{"formula": "the reactant complex of the gas-phase ligand exchange ReCl5 + Zn(C2H5)2 → Re(C2H5)Cl4 + Zn(C2H5)Cl", "case": "triplet", "xc": "ωB97M-V//ωB97X-D3(BJ)", "remark": "not checked against measurements; strong spin-orbit coupling is left out", "enthalpy at 298 K with respect to the infinitely separated reactants [kJ/mol]": -23.8}
{"formula": "Ta substituting for Hf near the a-HfO2/a-SiO2 interface", "case": "interface 2, depth 0.1 Å into a-HfO2, 7 oxygen neighbors", "xc": "r2SCAN", "remark": "one site in one model; the glass itself may hold the carrier; includes a wider rearrangement of the stack; not converged with the cell's size; the same calculation in HSE06 missed its lab check", "thermodynamic charge-state transition energy (-1/-3) measured from the valence band top of amorphous HfO2 [eV]": 3.91}
{"formula": "amorphous phase of In-Ga-Zn-O with 2:3:1 cation stoichiometry", "case": "O atom (bonded to 3 In and 1 Zn; to 2 In and 1 Zn without the defect; 3.98 Å from the defect) at interstitial H (charge +1; as a hydroxyl; nearest metals Ga at 2.4 Å, In at 2.5 Å, Ga at 2.5 Å, Ga at 2.8 Å and Ga at 3.0 Å)", "xc": "LAK on r2SCAN geometries", "remark": "such values missed their lab check; a learned potential made the glass; includes a lasting rearrangement of the glass", "C_Q(¹⁷O) [MHz]": -1.98}
{"formula": "H diffusion along the Rh(111)/N-terminated WC-type TaN(0001) coincidence interface", "case": "near-coincidence 16:13 cell, rotated through 13.9°, TaN layer under 1.5% and 1.5% in-plane strain", "xc": "RPBE", "remark": "the same calculation in r2SCAN missed its lab check; an idealized interface", "E(substitutional H) − E(most stable H state there) [eV]": 0.00, "relative stability of the H interstitial (energy above the lowest-energy H state there) [eV]": 0.20}